First-principles data

- ZnInGaO4 (#160), silicon interstitial defect (Si_i): DFT-r2SCAN (remark: this charge state isn't settled) Bader charge of the Si atom (defect charge +2) 2.81 e
- ordered Sc0.125Al0.875N (#8), silicon at the aluminum position (Si_Al), alloy with ordered site occupancy, 4b crystallographic site with 4 adjacent nitrogen atoms, 1.89 Å away on average: DFT-r2SCAN Bader charge of the Si atom (defect charge +1) 3.15 e
- rhombohedral YOF (#166), silicon at the fluorine position (Si_F): DFT-r2SCAN (remark: this charge state isn't settled) Bader charge of the Si atom (defect charge +5) 3.25 e, Bader charge of the Si atom (defect charge +3) 1.81 e, Bader charge of the Si atom (defect charge 0) -0.15 e, Bader charge of the Si atom (defect charge -1) -0.77 e, Bader charge of the Si atom (defect charge -2) -1.43 e, Bader charge of the Si atom (defect charge -3) -1.97 e
- zinc-blende GaP (#216), silicon at the phosphorus position (Si_P): DFT-r2SCAN Bader charge of the Si atom (defect charge 0) -0.18 e, Bader charge of the Si atom (defect charge -1) -0.18 e
- zinc-blende GaAs, silicon at the gallium position (Si_Ga): DFT-r2SCAN Bader charge of the Si atom (defect charge +1) 1.14 e
- substitutional Si_Ti in the a-HfO2-based stack between TiN(001) electrodes, O excess 5.2 nm⁻², N = 8.6×10¹³ cm⁻², 0.9 Å from the electrode's outermost plane at interface 1, site with 5 N and 1 O bonds: LAK (remark: one site in one model; the defect moves or rebonds away from this site; includes another atom's leaving its site) Bader charge of the Si atom 3.26 e
- YAG (Y3Al5O12) (Ia-3d), Si on Y's site: DFT-r2SCAN Bader charge of the Si atom (defect charge +1) 3.26 e, Bader charge of the Si atom (defect charge 0) 2.42 e, Bader charge of the Si atom (defect charge -1) 1.66 e
- one Si atom replacing Mo in the Mo(110)/a-Al2O3/Mo(110) structure with 6.2 added O per nm², in the interfacial atomic layer of the electrode at interface 1, 6 Mo and 3 O nearest neighbours, areal density 8.9×10¹³ cm⁻²: LAK (remark: one site in one model) Bader charge of the Si atom -0.49 e
- α-cristobalite SiO2(101) with an F coverage of 4.9 nm⁻², top Si atom (originally bonded to 3 O and 1 F) carrying 1 OH (the surface has 1 F fewer), 1.63 nm² supercell: r²SCAN+rVV10 Bader charge of the Si atom 3.36 e, total Bader charge of the ligands -0.81 e, outward displacement of the Si atom 0.04 Å, length of the Si atom's shortest bond to the surface 1.61 Å, number of the Si atom's remaining bonds to the surface 3
- bixbyite In2O3, silicon at the oxygen position (Si_O): DFT-r2SCAN Bader charge of the Si atom (defect charge +6) 3.30 e, Bader charge of the Si atom (defect charge +4) 3.29 e
- rutile (TiO2), silicon interstitial defect (Si_i): DFT-r2SCAN Bader charge of the Si atom (defect charge +4) 3.32 e
- wurtzite CdSe (#186), silicon at the selenium position (Si_Se): r²SCAN+rVV10 (remark: this charge state isn't settled) Bader charge of the Si atom (defect charge 0) -0.23 e
- adsorbate-free InN(10-10), reaction Si (adatom) + In (top layer) → Si (top layer) + In (adatom) (incorporation of an adatom), 1.61 nm² supercell: r²SCAN+rVV10 Bader charge of the Si atom (as an adatom) 1.16 e, Bader charge of the Si atom (in the top layer) 2.93 e
- C-type Y2O3, silicon at the oxygen position (Si_O): DFT-r2SCAN (remark: this charge state isn't settled; may be far off, from a poor partition) Bader charge of the Si atom (defect charge +6) 3.29 e, Bader charge of the Si atom (defect charge +5) 3.29 e, Bader charge of the Si atom (defect charge +4) 1.82 e, Bader charge of the Si atom (defect charge +3) 1.79 e, Bader charge of the Si atom (defect charge 0) -0.84 e, Bader charge of the Si atom (defect charge -2) -1.93 e
- clean GaN(10-10) surface under +3.0% in-plane strain, neutral Si atom on Ga's site, 1.40 nm² supercell: r²SCAN+rVV10 Bader charge of the Si atom (in the top atomic layer) 2.31 e, Bader charge of the Si atom (in the second atomic layer) 3.13 e, Bader charge of the Si atom (in the third atomic layer) 3.11 e, Bader charge of the Si atom (in the fourth atomic layer) 3.11 e, Bader charge of the Si atom (in the sixth atomic layer) 3.11 e
- monoclinic HfO2 (P21/c), Si on O's site, on the 4e site with 3 Hf + 1 O neighbours at a mean 2.19 Å: DFT-r2SCAN Bader charge of the Si atom (defect charge -4) -1.50 e
- ferroelectric orthorhombic ZrO2, silicon at the zirconium position (Si_Zr): DFT-r2SCAN Bader charge of the Si atom (defect charge 0) 3.28 e, Bader charge of the Si atom (defect charge -1) 2.52 e, Bader charge of the Si atom (defect charge -2) 1.90 e
- tungstenite (WS2) (#194), silicon at the sulfur position (Si_S): r²SCAN+rVV10 Bader charge of the Si atom (defect charge -1) 0.16 e, Bader charge of the Si atom (defect charge -2) 0.04 e
- clean AlN(11-20) slab, neutral Si atom on Al's site, cell area 1.07 nm²: r²SCAN+rVV10 (remark: includes a rearrangement of the surface; the reference has a trapped carrier, so it depends on that one's depth; charges from the smooth valence density) Bader charge of the Si atom (in the fourth atomic layer) 3.04 e
- α-Al2O3 (R-3c), Si on O's site: DFT-r2SCAN Bader charge of the Si atom (defect charge +6) 3.33 e, Bader charge of the Si atom (defect charge +4) 1.66 e, Bader charge of the Si atom (defect charge +3) 0.98 e, Bader charge of the Si atom (defect charge +1) -0.68 e, Bader charge of the Si atom (defect charge 0) -1.39 e, Bader charge of the Si atom (defect charge -1) -2.14 e
- Si_Ti defect in an MIM stack of orthorhombic Hf0.5Zr0.5O2 between TiN(111) electrodes with an excess of 5.6 O/nm², in the interfacial atomic layer of the electrode at interface 1, 3 N and 3 O nearest neighbours, areal density 6.3×10¹³ cm⁻²: LAK (remark: one site in one model) Bader charge of the Si atom 3.17 e
- zinc-blende BN, silicon at the nitrogen position (Si_N): DFT-r2SCAN (remark: this charge state isn't settled) Bader charge of the Si atom (defect charge +3) 2.12 e, Bader charge of the Si atom (defect charge +2) 2.23 e, Bader charge of the Si atom (defect charge +1) 2.41 e
- wurtzite CdS (#186), silicon at the sulfur position (Si_S): r²SCAN+rVV10 (remark: this charge state isn't settled) Bader charge of the Si atom (defect charge 0) -0.24 e
- cubic InP (#216), silicon interstitial defect (Si_i): r²SCAN+rVV10 Bader charge of the Si atom (defect charge +2) 0.81 e
- tetragonal PbTiO3, silicon interstitial defect (Si_i): DFT-r2SCAN Bader charge of the Si atom (defect charge +4) 3.12 e
- ordered In0.125Al0.875N (#8), silicon interstitial defect (Si_i), atomically ordered alloy: DFT-r2SCAN (remark: the guest may have taken a host atom's site) Bader charge of the Si atom (defect charge +4) 3.13 e
- C (#227), silicon interstitial defect (Si_i): DFT-r2SCAN (remark: this charge state isn't settled) Bader charge of the Si atom (defect charge 0) 3.09 e
- bromellite (BeO), silicon at the oxygen position (Si_O): DFT-r2SCAN (remark: this charge state isn't settled) Bader charge of the Si atom (defect charge +6) 3.33 e, Bader charge of the Si atom (defect charge +4) 1.73 e, Bader charge of the Si atom (defect charge +1) -0.79 e, Bader charge of the Si atom (defect charge 0) -1.47 e, Bader charge of the Si atom (defect charge -1) -2.19 e, Bader charge of the Si atom (defect charge -2) -2.89 e
- wurtzite InN, silicon at the indium position (Si_In): DFT-r2SCAN Bader charge of the Si atom (defect charge +1) 3.10 e
- 3R-MoS2 (R3m), Si on S's site, on the 3a site with 3 Mo neighbours at a mean 2.40 Å: r²SCAN+rVV10 (remark: this charge state isn't settled) Bader charge of the Si atom (defect charge 0) 0.24 e